* gas-phase reaction ZnMe(SiMe3) → ZnMe + SiMe3: CCSD(T)//PBE0-D3(BJ) BDE at 298 K 291.8 kJ/mol